DFT results

- EuLi$_{2}$Ag$_{3}$ (Cmmm): SevenNet-0 (machine-learned potential) minimum optical phonon frequency ω$_{min}$ at the Γ point (imaginary modes negative) 49.97 1/cm
- Ge$_{2}$Bi$_{2}$SeTe$_{4}$ (Cm): MACE-MPA-0 (machine-learned potential) minimum optical phonon frequency ω$_{min}$ at the Γ point (imaginary modes negative) -61.45 1/cm
- titanium(IV) sulfide (P$\bar{3}$m1), biaxial ε$_{∥}$ = -1.2%, (0001) plane: r2SCAN+rVV10 minimum optical phonon frequency ω$_{min}$ at the Γ point (imaginary modes negative) 157.2 1/cm
- Sr2ZrTiO6 (P4/mmm): GGA-PBEsol minimum optical phonon frequency ω$_{min}$ at the Γ point (imaginary modes negative) -254.3 1/cm
- LaScAl$_{2}$O$_{6}$ (I$\bar{4}$2m): GGA-PBEsol minimum optical phonon frequency ω$_{min}$ at the Γ point (imaginary modes negative) -209.2 1/cm
- Cd$_{5}$S$_{2}$Se$_{2}$Te (I4mm): PET-MAD-S 1.6 (machine-learned potential) minimum optical phonon frequency ω$_{min}$ at the Γ point (imaginary modes negative) 29.90 1/cm
- Fe$_{2}$CoNi (P4/mmm): PET-OMat-S (machine-learned potential) minimum optical phonon frequency ω$_{min}$ at the Γ point (imaginary modes negative) 181.4 1/cm
- HfWO$_{5}$ (I4mm): GGA-PBE minimum optical phonon frequency ω$_{min}$ at the Γ point (imaginary modes negative) -165.8 1/cm
- ordered CdS$_{0.5}$Te$_{0.5}$ (P$\bar{4}$m2), biaxial ε$_{∥}$ = +1%, (110) plane: PET-OMat-S (machine-learned potential) minimum optical phonon frequency ω$_{min}$ at the Γ point (imaginary modes negative) 41.89 1/cm
- ordered Sn$_{0.125}$Si$_{0.875}$C (R3m): PET-OMat-S+D3(BJ) (machine-learned potential) minimum optical phonon frequency ω$_{min}$ at the Γ point (imaginary modes negative) 79.55 1/cm
- NaLiGe2 (C2/c): PET-OMat-S (machine-learned potential) minimum optical phonon frequency ω$_{min}$ at the Γ point (imaginary modes negative) 10.87 1/cm
- hexagonal PtSn: optB88-vdW minimum optical phonon frequency ω$_{min}$ at the Γ point (imaginary modes negative) 63.59 1/cm
- antifluorite lithium sulphide, ε$_{biax}$ = +2% in the (001) plane, all other strains zero: GGA-PBEsol minimum optical phonon frequency ω$_{min}$ at the Γ point (imaginary modes negative) 310.2 1/cm, average electronic part of the relative permittivity 3.936, long-wavelength index of refraction (isotropic average) 1.984, n$_{e}$ − n$_{o}$ -0.004
- zircon-type ScPO4 (I41/amd), -0.75% uniaxial strain along [110]: GGA-PBEsol minimum optical phonon frequency ω$_{min}$ at the Γ point (imaginary modes negative) 118.4 1/cm, average electronic part of the relative permittivity 3.844, long-wavelength index of refraction (isotropic average) 1.960
- SrAl$_{2}$SnO$_{6}$ (R32): rigid-ion Morse (force field) minimum optical phonon frequency ω$_{min}$ at the Γ point (imaginary modes negative) -171.4 1/cm
- GaAl2As3 (P3m1), +1.6% uniaxial strain along [1-100]: GGA-PBEsol minimum optical phonon frequency ω$_{min}$ at the Γ point (imaginary modes negative) 59.87 1/cm
- ordered AlP$_{0.5}$As$_{0.5}$ (R3m): PET-OMat-S+D3(BJ) (machine-learned potential) minimum optical phonon frequency ω$_{min}$ at the Γ point (imaginary modes negative) 57.99 1/cm
- YLuSi2O7 (C2): MACE-MPA-0+D3(BJ) (machine-learned potential) minimum optical phonon frequency ω$_{min}$ at the Γ point (imaginary modes negative) 100.2 1/cm
- Pb2NbRuO6 (P4/mmm): SevenNet-l3i5 (machine-learned potential) minimum optical phonon frequency ω$_{min}$ at the Γ point (imaginary modes negative) -82.59 1/cm
- Ba4HfZrNb2O12 (P4/mmm): SevenNet-0 (machine-learned potential) minimum optical phonon frequency ω$_{min}$ at the Γ point (imaginary modes negative) 68.61 1/cm
- hcp lanthanum (P6$_{3}$/mmc), -1.2% axial strain in the [11$\bar{2}$0] direction: GGA-PBEsol minimum optical phonon frequency ω$_{min}$ at the Γ point (imaginary modes negative) 24.37 1/cm
- Ba$_{2}$TeSeO$_{6}$ (Pm): SevenNet-l3i5 (machine-learned potential) minimum optical phonon frequency ω$_{min}$ at the Γ point (imaginary modes negative) 47.21 1/cm
- ordered Ga$_{0.5}$Al$_{0.5}$P (R3m): GFN1-xTB (tight binding) minimum optical phonon frequency ω$_{min}$ at the Γ point (imaginary modes negative) 66.33 1/cm
- ordered Mg$_{0.25}$Zn$_{0.75}$F$_{2}$ (Immm): MACE-MPA-0 (machine-learned potential) minimum optical phonon frequency ω$_{min}$ at the Γ point (imaginary modes negative) 86.21 1/cm
- ordered Sn$_{0.5}$Ge$_{0.25}$Si$_{0.25}$ (Pmm2), biaxial ε$_{∥}$ = +2%, (001) plane: DFT-LDA minimum optical phonon frequency ω$_{min}$ at the Γ point (imaginary modes negative) 52.86 1/cm
- TiRuO$_{4}$ (P$\bar{4}$2$_{1}$m), [001] axis strained by +1%, remaining dimensions unchanged: SevenNet-0 (machine-learned potential) minimum optical phonon frequency ω$_{min}$ at the Γ point (imaginary modes negative) 92.82 1/cm
- Li$_{2}$SbNbO$_{6}$ (R$\bar{3}$): MACE-MPA-0 (machine-learned potential) minimum optical phonon frequency ω$_{min}$ at the Γ point (imaginary modes negative) 140.0 1/cm
- PbCdSeTe (R3m): PET-OMat-S (machine-learned potential) minimum optical phonon frequency ω$_{min}$ at the Γ point (imaginary modes negative) 43.78 1/cm
- marcasite-type RuP2 (Pnnm), -1.5% biaxial strain in the (100) plane: GGA-PBEsol minimum optical phonon frequency ω$_{min}$ at the Γ point (imaginary modes negative) 189.8 1/cm
- InBAlAs3 (Imm2, No. 44): PET-OMAD-S (machine-learned potential) minimum optical phonon frequency ω$_{min}$ at the Γ point (imaginary modes negative) 54.72 1/cm
- Cd$_{7}$ZnS$_{4}$Te$_{4}$ (R3m): Stillinger-Weber (force field) minimum optical phonon frequency ω$_{min}$ at the Γ point (imaginary modes negative) 23.93 1/cm
- Bi$_{5}$SbTe$_{6}$ (P3m1): GFN1-xTB (tight binding) minimum optical phonon frequency ω$_{min}$ at the Γ point (imaginary modes negative) 15.45 1/cm